{"formula": "trigonal Nb1 S1 Se1 Te2 W1", "sg": "P3m1", "xc": "rVV10", "calculated band gap Eg [eV]": 0.00}